Formula, Theory, Electron barrier from the lower sheet into the upper [eV]
2D heterostructure MoSi2N4/Cu2WS4, r²SCAN+rVV10 with HSE06 band edges, 0.309
WSeS on PtSSe, r²SCAN+rVV10 with HSE06 band edges, -0.0868
2D heterostructure MgPSe3/BiOBr, r²SCAN+rVV10 with HSE06 band edges, 1.32
2D heterostructure MoSeTe/GaS, r²SCAN+rVV10 with HSE06 band edges, 0.119
2D heterostructure WS2/SnSe2, r²SCAN+rVV10 with HSE06 band edges, 1.23
MoSSe on InSe, r²SCAN+rVV10 with HSE06 band edges, 0.407
2D heterostructure ZrS3/ZrNCl, r²SCAN+rVV10 with HSE06 band edges, -0.0912
2D heterostructure WSi2N4/HfNI, r²SCAN+rVV10 with HSE06 band edges, 0.867
2D heterostructure PtSTe/WSeTe, r²SCAN+rVV10 with HSE06 band edges, -0.496
2D heterostructure MoTeSe/PtTeS, r²SCAN+rVV10 with HSE06 band edges, 0.927
2D heterostructure MoSSe/phosphorene, r²SCAN+rVV10 with HSE06 band edges, 0.178
2D heterostructure InOBr/WSe2, r²SCAN+rVV10 with HSE06 band edges, -0.750
2D heterostructure PdSe2/MoSe2, r²SCAN+rVV10 with HSE06 band edges, 0.129
2D heterostructure SnS2/PbBi2Te4, r²SCAN+rVV10 with HSE06 band edges, 0.222
2D heterostructure MoTeS/MoxW1−xS2 (x = 0.25), r²SCAN+rVV10 with HSE06 band edges, -0.795
ZrSeS on MoTeS, r²SCAN+rVV10 with HSE06 band edges, -0.116